Calculated properties

When Li2 O2 V1 (#164) is calculated with r2SCAN, the calculated min. direct gap is 2.54 eV.
When CsV2F6 (Imma) is calculated with PBE+U, the mass density is 3.81 g/cm³ and the total DOS at the Fermi energy is 0.06 per eV per atom.